Computed values

compound & symmetry & method & computed E$_{gap}$ [eV] \\
\hline
double perovskite Sr$_{2}$AlNbO$_{6}$ & - & r²SCAN & 3.46 \\
Zr$_{2}$ZnN & C2/m & HSE12s & 0.00 \\